DFT results

When a neutral As atom on Sb's site in clean AlSb (110) (cell cross-section 1.61 nm² parallel to the surface) is calculated with rev-vdW-DF2//r²SCAN+rVV10 (remark: r2SCAN+rVV10 missed its lab check), the segregation energy from the sixth atomic layer to the top atomic layer (negative if favourable) is 0.14 eV, the segregation energy from the sixth atomic layer to the second atomic layer (negative if favourable) is -0.02 eV, the segregation energy from the sixth atomic layer to the third atomic layer (negative if favourable) is 0.05 eV and the segregation energy from the sixth atomic layer to the fourth atomic layer (negative if favourable) is 0.00 eV.
When a neutral As atom on P's site in clean GaP (110) (cell cross-section 1.25 nm² parallel to the surface) is calculated with r²SCAN+rVV10 (remark: this method missed its lab check), the segregation energy from the sixth atomic layer to the top atomic layer (negative if favourable) is -0.27 eV, the segregation energy from the sixth atomic layer to the second atomic layer (negative if favourable) is -0.01 eV, the segregation energy from the sixth atomic layer to the third atomic layer (negative if favourable) is -0.04 eV and the segregation energy from the sixth atomic layer to the fourth atomic layer (negative if favourable) is 0.00 eV.
When a neutral Si atom on Ga's site in clean GaP (110) (cell cross-section 1.25 nm² parallel to the surface) is calculated with rev-vdW-DF2//r²SCAN+rVV10 (remark: r2SCAN+rVV10 missed its lab check), the segregation energy from the sixth atomic layer to the top atomic layer (negative if favourable) is -0.60 eV, the segregation energy from the sixth atomic layer to the second atomic layer (negative if favourable) is -0.48 eV, the segregation energy from the sixth atomic layer to the third atomic layer (negative if favourable) is -0.34 eV and the segregation energy from the sixth atomic layer to the fourth atomic layer (negative if favourable) is -0.22 eV.
We ran rev-vdW-DF2//r²SCAN+rVV10 on a neutral S atom on As's site in clean AlAs (110) (cell cross-section 1.36 nm² parallel to the surface) (remark: r2SCAN+rVV10 missed its lab check; may include the trapping of the dopant's carrier) and found that its segregation energy from the sixth atomic layer to the top atomic layer (negative if favourable) is -0.65 eV, its segregation energy from the sixth atomic layer to the second atomic layer (negative if favourable) is -0.12 eV, its segregation energy from the sixth atomic layer to the third atomic layer (negative if favourable) is -0.27 eV and its segregation energy from the sixth atomic layer to the fourth atomic layer (negative if favourable) is -0.22 eV.
We ran r²SCAN+rVV10 on a neutral Si atom on Sb's site in clean InSb (110) (cell cross-section 1.80 nm² parallel to the surface) (remark: this method missed its lab check) and found that its segregation energy from the sixth atomic layer to the top atomic layer (negative if favourable) is 0.34 eV, its segregation energy from the sixth atomic layer to the second atomic layer (negative if favourable) is 0.02 eV, its segregation energy from the sixth atomic layer to the third atomic layer (negative if favourable) is 0.06 eV and its segregation energy from the sixth atomic layer to the fourth atomic layer (negative if favourable) is -0.01 eV.
When a neutral In atom on Al's site in clean AlSb (110) (cell cross-section 1.61 nm² parallel to the surface) is calculated with rev-vdW-DF2//r²SCAN+rVV10 (remark: r2SCAN+rVV10 missed its lab check), the segregation energy from the sixth atomic layer to the top atomic layer (negative if favourable) is -0.33 eV, the segregation energy from the sixth atomic layer to the second atomic layer (negative if favourable) is -0.08 eV, the segregation energy from the sixth atomic layer to the third atomic layer (negative if favourable) is -0.02 eV and the segregation energy from the sixth atomic layer to the fourth atomic layer (negative if favourable) is -0.01 eV.
We ran r²SCAN+rVV10 on a neutral Be atom on In's site in clean InP (110) (cell cross-section 1.47 nm² parallel to the surface) (remark: this method missed its lab check; may include the trapping of the dopant's carrier) and found that its segregation energy from the sixth atomic layer to the top atomic layer (negative if favourable) is -0.19 eV, its segregation energy from the sixth atomic layer to the second atomic layer (negative if favourable) is -0.13 eV, its segregation energy from the sixth atomic layer to the third atomic layer (negative if favourable) is -0.04 eV and its segregation energy from the sixth atomic layer to the fourth atomic layer (negative if favourable) is -0.03 eV.